formula; symmetry; functional; per-atom electron population of the occupied Sc(3d) states; normalized first moment of the occupied Sc 3d projected density of states about E_F [eV]; per-atom electron population of the occupied Hf(5d) states; normalized first moment of the occupied Hf 5d projected density of states about E_F [eV]; per-atom electron population of the occupied Ti(3d) states; normalized first moment of the occupied Ti 3d projected density of states about E_F [eV]
TiHf2ScN4; P2/m; r²SCAN; 1.6; -4.33; 2.3; -4.97; 2.5; -3.30